DFT results

At the HISS level, Mg2CdZnSe2S2 (Cm) (remark: doubtful: it includes the strain energy of another functional's geometry) shows an energy of mixing from Mg2CdZnSe4 and Mg2CdZnS4 in the Cm structure of 5.058 meV/atom.
According to rVV10, hafnium tungstate (HfW2O8) (P-3m1) (biaxially strained by +0.8% in the (0001) plane) (remark: doubtful: it relaxed to a cell whose proportions differ from the given one's by over 8%) has a volume of 15.7 Å³/atom.
At the GW (G0W0@PBE) level, Al3P2As (I-4m2) (biaxially strained by +1% in the (110) plane) shows a calculated smallest direct gap of 2.567 eV.
At the r²SCAN+D3(BJ) level, NbWSSe3 (P3m1) shows a volume of 20.6 Å³/atom.